BaAgZn2 [R3m] was studied in r²SCAN+SOC, where its mean atomic volume equals 26 Å³/atom. Zn2Ga [P-3m1] was studied in rSCAN, where its mean atomic volume equals 15 Å³/atom. BaOsAsO6 [P312] was studied in HSE06 hybrid DFT (remark: not the ground state), where its mean atomic volume equals 14 Å³/atom. C$_{4}$Si$_{3}$Ti [P3m1] (+1.6% uniaxial deformation along [1$\bar{1}$00]) was studied in r2SCAN meta-GGA, where its mean atomic volume equals 11 Å³/atom. Within r²SCAN+D3(BJ), Na2SrOsO6 [Fm-3m] is found to have a mean atomic volume of 15 Å³/atom. CaCl$_{2}$I$_{2}$Rb$_{2}$ [I4/mmm] was studied in r²SCAN+D3(BJ), where its mean atomic volume equals 37 Å³/atom. Within HSE06 hybrid DFT, MoPt2-type Pt$_{2}$W (under biaxial strain of +1% in the (001) plane) is found to have a mean atomic volume of 15 Å³/atom. Within PET-OMAD-S (machine-learned potential), N$_{3}$Ta$_{2}$Ti [Cm] is found to have a mean atomic volume of 10 Å³/atom. Within DFT (PBEsol), GeHfO$_{8}$Pb$_{2}$ [Imm2] is found to have a mean atomic volume of 12 Å³/atom. C$_{6}$Si$_{3}$Sn [Cm] (under 10 GPa) was studied in DFT (PBEsol), where its mean atomic volume equals 10 Å³/atom. Cu$_{2}$Sc$_{3}$Zr [P4/mmm] was studied in DFT (PBEsol), where its mean atomic volume equals 19 Å³/atom. Within PET-OMAD-S (machine-learned potential), LiRhSbY [F$\bar{4}$3m] is found to have a mean atomic volume of 18 Å³/atom. Within r2SCAN meta-GGA, AlBN2 [Pmn21] (-1% biaxial strain in the (001) plane) is found to have a mean atomic volume of 8 Å³/atom. Within BEEF-vdW, C$_{4}$SiTiV$_{2}$ [P3m1] is found to have a mean atomic volume of 12 Å³/atom. Within rVV10, Au$_{4}$H$_{4}$S$_{3}$Se [Cm] is found to have a mean atomic volume of 19 Å³/atom. AlPdTiZn [F$\bar{4}$3m] was studied in r²SCAN+SOC, where its mean atomic volume equals 15 Å³/atom. Within GFN1-xTB (tight binding), In$_{5}$NP$_{4}$ [I$\bar{4}$] is found to have a mean atomic volume of 25 Å³/atom. Within PET-OMat-S (machine-learned potential), Sc2AlGa [Fm-3m] is found to have a mean atomic volume of 19 Å³/atom. Within DFT-LDA, Au$_{2}$PdSn$_{4}$ [R$\bar{3}$m] is found to have a mean atomic volume of 22 Å³/atom. C$_{3}$GeSi$_{3}$Sn [R3m] was studied in DFT (PBEsol), where its mean atomic volume equals 14 Å³/atom. Ta2NbV3Mn6 [Cmmm] was studied in r2SCAN meta-GGA, where its mean atomic volume equals 13 Å³/atom. Br$_{6}$CaCs$_{2}$Mn [P$\bar{3}$m1] was studied in r²SCAN+rVV10, where its mean atomic volume equals 34 Å³/atom. Al$_{2}$GaP$_{3}$ [Imm2] was studied in DFT (PBEsol), where its mean atomic volume equals 20 Å³/atom. Within vdW-DF2, MoN$_{2}$V [P$\bar{6}$] is found to have a mean atomic volume of 10 Å³/atom.